Computed values

r2SCAN+rVV10 run on SiMe3(NMe2) adsorbed on amorphous Ta2O5 with 4.7 OH per nm², adsorbed without dissociation, 0.79/nm² (remark: one small patch, and a learned potential made the glass; the surface is metastable, as it has a lower form; at best metastable, as a reacted form is lower in r2SCAN+rVV10) finished: surface deformation energy = 0.40 eV, E(adsorbate in adsorbed geometry) − E(relaxed free adsorbate) = 0.30 eV, interaction energy between the distorted adsorbate and distorted surface = -2.04 eV, E_ads,nl (nonlocal dispersion part of the adsorption energy) = -0.72 eV
r2SCAN+rVV10 run on octafluorocyclobutane adsorbed on fluorinated wurtzite ZnO(10-10), with 11.9 F per nm², adsorbed without dissociation, 0.75/nm² (remark: the surface is metastable, as it has a lower form) finished: surface deformation energy = 0.04 eV, E(adsorbate in adsorbed geometry) − E(relaxed free adsorbate) = 0.02 eV, interaction energy between the distorted adsorbate and distorted surface = -0.64 eV, E_ads,nl (nonlocal dispersion part of the adsorption energy) = -0.33 eV
r2SCAN+rVV10 run on SiH2(NEt2)2 adsorbed on a free monolayer of WSe2, adsorbed without dissociation, 0.66/nm² finished: surface deformation energy = 0.00 eV, E(adsorbate in adsorbed geometry) − E(relaxed free adsorbate) = 0.01 eV, interaction energy between the distorted adsorbate and distorted surface = -0.67 eV, E_ads,nl (nonlocal dispersion part of the adsorption energy) = -0.54 eV
r2SCAN+rVV10 run on AlMe2(OiPr) adsorbed on hydroxylated bixbyite In2O3(111), with 3.4 bridging OH per nm², coverage 0.56 per nm², intact finished: surface deformation energy = 0.54 eV, E(adsorbate in adsorbed geometry) − E(relaxed free adsorbate) = 1.07 eV, interaction energy between the distorted adsorbate and distorted surface = -4.69 eV, E_ads,nl (nonlocal dispersion part of the adsorption energy) = -0.63 eV
r2SCAN+rVV10 run on AlMe2(OiPr) adsorbed on hydroxylated monoclinic HfO2(001), with 7.6 bridging OH per nm², adsorbed without dissociation, 0.95/nm² finished: surface deformation energy = 0.76 eV, E(adsorbate in adsorbed geometry) − E(relaxed free adsorbate) = 0.95 eV, interaction energy between the distorted adsorbate and distorted surface = -4.54 eV, E_ads,nl (nonlocal dispersion part of the adsorption energy) = -0.62 eV
r2SCAN+rVV10 run on RuCp2 adsorbed on bare TiC(100), coverage 0.82 per nm², intact finished: surface deformation energy = 0.01 eV, E(adsorbate in adsorbed geometry) − E(relaxed free adsorbate) = 0.00 eV, interaction energy between the distorted adsorbate and distorted surface = -0.67 eV, E_ads,nl (nonlocal dispersion part of the adsorption energy) = -0.45 eV
r2SCAN+rVV10 run on SiHMe3 adsorbed on bare In0.5Ga0.5As(110), adsorbed without dissociation, 0.69/nm² (remark: the alloy is an ordered stand-in) finished: surface deformation energy = 0.03 eV, E(adsorbate in adsorbed geometry) − E(relaxed free adsorbate) = 0.05 eV, interaction energy between the distorted adsorbate and distorted surface = -0.76 eV, E_ads,nl (nonlocal dispersion part of the adsorption energy) = -0.29 eV
r2SCAN+rVV10 run on AlN(10-10) with one OH on each top Al and one H on each top N, with adsorbed NH2, adsorbed without dissociation, 1.08/nm² (remark: the surface is metastable, as it has a lower form) finished: surface deformation energy = 0.15 eV, E(adsorbate in adsorbed geometry) − E(relaxed free adsorbate) = 0.00 eV, interaction energy between the distorted adsorbate and distorted surface = -0.57 eV, E_ads,nl (nonlocal dispersion part of the adsorption energy) = -0.12 eV, ΔZPVE upon adsorption = 0.08 eV, highest harmonic wavenumber of the adsorbate = 3419 cm-1
r2SCAN+rVV10 run on SiH3(NiPr2)/GaN(10-10), clean surface, adsorbed without dissociation, 1.01/nm² (remark: at best metastable, as a reacted form is lower in r2SCAN+rVV10) finished: surface deformation energy = 0.27 eV, E(adsorbate in adsorbed geometry) − E(relaxed free adsorbate) = 0.55 eV, interaction energy between the distorted adsorbate and distorted surface = -2.19 eV, E_ads,nl (nonlocal dispersion part of the adsorption energy) = -0.68 eV
r2SCAN+rVV10 run on C2H4 adsorbed on Si(111), with one Cl on each top Si atom, coverage 0.87 per nm², intact finished: surface deformation energy = 0.00 eV, E(adsorbate in adsorbed geometry) − E(relaxed free adsorbate) = 0.00 eV, interaction energy between the distorted adsorbate and distorted surface = -0.16 eV, E_ads,nl (nonlocal dispersion part of the adsorption energy) = -0.10 eV, ΔZPVE upon adsorption = 0.02 eV, highest harmonic wavenumber of the adsorbate = 3222 cm-1
r2SCAN+rVV10 run on PH3 on the bare (11-20) face of 4H-SiC, adsorbed without dissociation, 0.93/nm² (remark: at best metastable, as a reacted form is lower in r2SCAN+rVV10) finished: surface deformation energy = 0.19 eV, E(adsorbate in adsorbed geometry) − E(relaxed free adsorbate) = 0.16 eV, interaction energy between the distorted adsorbate and distorted surface = -1.75 eV, E_ads,nl (nonlocal dispersion part of the adsorption energy) = -0.20 eV, ΔZPVE upon adsorption = 0.10 eV, highest harmonic wavenumber of the adsorbate = 2533 cm-1
r2SCAN+rVV10 run on CF2 on freestanding 1L-MoSe2, adsorbed without dissociation, 0.66/nm² finished: surface deformation energy = 0.00 eV, E(adsorbate in adsorbed geometry) − E(relaxed free adsorbate) = 0.00 eV, interaction energy between the distorted adsorbate and distorted surface = -0.19 eV, E_ads,nl (nonlocal dispersion part of the adsorption energy) = -0.12 eV, ΔZPVE upon adsorption = 0.02 eV, highest harmonic wavenumber of the adsorbate = 1182 cm-1
r2SCAN+rVV10 run on AlEt3 adsorbed on hydroxylated β-Ga2O3(010), with 5.8 terminal OH and 5.8 bridging OH per nm², coverage 0.73 per nm², intact finished: surface deformation energy = 0.47 eV, E(adsorbate in adsorbed geometry) − E(relaxed free adsorbate) = 0.43 eV, interaction energy between the distorted adsorbate and distorted surface = -2.69 eV, E_ads,nl (nonlocal dispersion part of the adsorption energy) = -0.55 eV
r2SCAN+rVV10 run on SiMe4 adsorbed on fluorinated bixbyite Y2O3(111), with 3.1 bridging F per nm², adsorbed without dissociation, 0.52/nm² finished: surface deformation energy = 0.04 eV, E(adsorbate in adsorbed geometry) − E(relaxed free adsorbate) = 0.04 eV, interaction energy between the distorted adsorbate and distorted surface = -0.77 eV, E_ads,nl (nonlocal dispersion part of the adsorption energy) = -0.33 eV
r2SCAN+rVV10 run on HNMe2 adsorbed on fluorinated MgO(111), with 13.1 bridging F per nm², adsorbed without dissociation, 1.09/nm² finished: surface deformation energy = 0.11 eV, E(adsorbate in adsorbed geometry) − E(relaxed free adsorbate) = 0.00 eV, interaction energy between the distorted adsorbate and distorted surface = -0.44 eV, E_ads,nl (nonlocal dispersion part of the adsorption energy) = -0.21 eV
r2SCAN+rVV10 run on TDMASn precursor on a clean Al(111) surface, adsorbed without dissociation, 0.91/nm² (remark: partly dissociated, with a bond stretched by over 18%; at best metastable, as a reacted form is lower in r2SCAN+rVV10) finished: surface deformation energy = 0.57 eV, E(adsorbate in adsorbed geometry) − E(relaxed free adsorbate) = 2.73 eV, interaction energy between the distorted adsorbate and distorted surface = -6.09 eV, E_ads,nl (nonlocal dispersion part of the adsorption energy) = -0.84 eV
r2SCAN+rVV10 run on BCl3 adsorbed on β-Si3N4(0001) with 6.0 Cl and 6.0 NH per nm², coverage 0.67 per nm², intact finished: surface deformation energy = 0.00 eV, E(adsorbate in adsorbed geometry) − E(relaxed free adsorbate) = 0.00 eV, interaction energy between the distorted adsorbate and distorted surface = -0.28 eV, E_ads,nl (nonlocal dispersion part of the adsorption energy) = -0.21 eV, ΔZPVE upon adsorption = 0.01 eV, highest harmonic wavenumber of the adsorbate = 947 cm-1
r2SCAN+rVV10 run on octafluorocyclobutane adsorbed on bare TiN(111), ending in Ti, adsorbed without dissociation, 1.08/nm² (remark: the slab's magnetism is unchecked; the slab's magnetism is probably much exaggerated; at best metastable, as a reacted form is lower in r2SCAN+rVV10) finished: surface deformation energy = 0.00 eV, E(adsorbate in adsorbed geometry) − E(relaxed free adsorbate) = 0.01 eV, interaction energy between the distorted adsorbate and distorted surface = -0.33 eV, E_ads,nl (nonlocal dispersion part of the adsorption energy) = -0.29 eV
r2SCAN+rVV10 run on CO adsorbed on bare GaP(110), coverage 0.80 per nm², intact finished: surface deformation energy = 0.08 eV, E(adsorbate in adsorbed geometry) − E(relaxed free adsorbate) = 0.00 eV, interaction energy between the distorted adsorbate and distorted surface = -0.60 eV, E_ads,nl (nonlocal dispersion part of the adsorption energy) = -0.12 eV, ΔZPVE upon adsorption = 0.05 eV, highest harmonic wavenumber of the adsorbate = 2187 cm-1
r2SCAN+rVV10 run on MgCp2 adsorbed on hydroxylated α-Al2O3(0001), with 15.3 bridging OH per nm², adsorbed without dissociation, 0.73/nm² (remark: partly dissociated, with a bond stretched by over 18%) finished: surface deformation energy = 1.12 eV, E(adsorbate in adsorbed geometry) − E(relaxed free adsorbate) = 3.11 eV, interaction energy between the distorted adsorbate and distorted surface = -5.39 eV
r2SCAN+rVV10 run on WF6/GaSb(110), clean surface, adsorbed without dissociation, 0.63/nm² (remark: the gap nearly closes, so it's sensitive to the cell and method) finished: surface deformation energy = 0.01 eV, E(adsorbate in adsorbed geometry) − E(relaxed free adsorbate) = 0.07 eV, interaction energy between the distorted adsorbate and distorted surface = -0.53 eV, E_ads,nl (nonlocal dispersion part of the adsorption energy) = -0.24 eV
r2SCAN+rVV10 run on SiHCl3 over chlorinated rutile TiO2(110) bearing Cl at 2.6 nm⁻² in terminal and 2.6 nm⁻² in bridging sites, adsorbed without dissociation, 0.87/nm² finished: surface deformation energy = 0.04 eV, E(adsorbate in adsorbed geometry) − E(relaxed free adsorbate) = 0.01 eV, interaction energy between the distorted adsorbate and distorted surface = -0.70 eV, E_ads,nl (nonlocal dispersion part of the adsorption energy) = -0.45 eV, ΔZPVE upon adsorption = 0.02 eV, highest harmonic wavenumber of the adsorbate = 2226 cm-1
r2SCAN+rVV10 run on O3 adsorbed on bare ZrN(100), coverage 0.73 per nm², intact (remark: the program warned about an electronic state; at best metastable, as a reacted form is lower in r2SCAN+rVV10) finished: surface deformation energy = 1.18 eV, E(adsorbate in adsorbed geometry) − E(relaxed free adsorbate) = 1.71 eV, interaction energy between the distorted adsorbate and distorted surface = -8.87 eV, E_ads,nl (nonlocal dispersion part of the adsorption energy) = -0.20 eV, ΔZPVE upon adsorption = 0.04 eV, highest harmonic wavenumber of the adsorbate = 840 cm-1
r2SCAN+rVV10 run on Hf(MeCp)2Me(OMe) adsorbed on bare W(110), coverage 0.67 per nm², intact (remark: partly dissociated, with a bond stretched by over 18%) finished: surface deformation energy = 0.42 eV, E(adsorbate in adsorbed geometry) − E(relaxed free adsorbate) = 5.09 eV, interaction energy between the distorted adsorbate and distorted surface = -9.44 eV
r2SCAN+rVV10 run on WF6 adsorbed on bare Re(0001), coverage 0.95 per nm², intact (remark: partly dissociated, with a bond stretched by over 18%; at best metastable, as a reacted form is lower in r2SCAN+rVV10) finished: surface deformation energy = 0.37 eV, E(adsorbate in adsorbed geometry) − E(relaxed free adsorbate) = 4.88 eV, interaction energy between the distorted adsorbate and distorted surface = -6.51 eV, E_ads,nl (nonlocal dispersion part of the adsorption energy) = -0.64 eV
r2SCAN+rVV10 run on adsorbed NF3 on an isolated S-deficient MoS2 monolayer, one out of every 16 upper-face S atoms being absent, adsorbed without dissociation, 0.72/nm² (remark: at best metastable, as a reacted form is lower in r2SCAN+rVV10) finished: surface deformation energy = 0.00 eV, E(adsorbate in adsorbed geometry) − E(relaxed free adsorbate) = 0.00 eV, interaction energy between the distorted adsorbate and distorted surface = -0.22 eV, E_ads,nl (nonlocal dispersion part of the adsorption energy) = -0.17 eV, ΔZPVE upon adsorption = 0.01 eV, highest harmonic wavenumber of the adsorbate = 1039 cm-1
r2SCAN+rVV10 run on RuO4 on freestanding 1L-WS2, adsorbed without dissociation, 0.72/nm² finished: surface deformation energy = 0.00 eV, E(adsorbate in adsorbed geometry) − E(relaxed free adsorbate) = 0.01 eV, interaction energy between the distorted adsorbate and distorted surface = -0.41 eV, E_ads,nl (nonlocal dispersion part of the adsorption energy) = -0.26 eV, ΔZPVE upon adsorption = 0.01 eV, highest harmonic wavenumber of the adsorbate = 983 cm-1
r2SCAN+rVV10 run on BCl3/NiO(100), clean surface, adsorbed without dissociation, 0.73/nm² (remark: no Hubbard U) finished: surface deformation energy = 0.77 eV, E(adsorbate in adsorbed geometry) − E(relaxed free adsorbate) = 2.01 eV, interaction energy between the distorted adsorbate and distorted surface = -5.17 eV, E_ads,nl (nonlocal dispersion part of the adsorption energy) = -0.44 eV, ΔZPVE upon adsorption = 0.03 eV, highest harmonic wavenumber of the adsorbate = 965 cm-1
r2SCAN+rVV10 run on ZnEt2 adsorbed on Ge(111), with one Cl on each top Ge atom, adsorbed without dissociation, 0.80/nm² (remark: at best metastable, as a reacted form is lower in r2SCAN+rVV10) finished: surface deformation energy = 0.00 eV, E(adsorbate in adsorbed geometry) − E(relaxed free adsorbate) = 0.00 eV, interaction energy between the distorted adsorbate and distorted surface = -0.40 eV, E_ads,nl (nonlocal dispersion part of the adsorption energy) = -0.27 eV
r2SCAN+rVV10 run on EtSH adsorbed on GaAs(110), with one OH on each top Ga and one H on each top As, adsorbed without dissociation, 0.74/nm² (remark: the surface is metastable, as it has a lower form; at best metastable, as a reacted form is lower in r2SCAN+rVV10) finished: surface deformation energy = 0.03 eV, E(adsorbate in adsorbed geometry) − E(relaxed free adsorbate) = 0.02 eV, interaction energy between the distorted adsorbate and distorted surface = -0.61 eV, E_ads,nl (nonlocal dispersion part of the adsorption energy) = -0.21 eV